Formula  Space group  System  Functional  Remark  r2SCAN final-state (FS) energy of CH4 split into neighbouring adsorbates [eV]
HfNiGe  Pnma  (210) surface  r2SCAN  on (210), nearest to Ni  0.05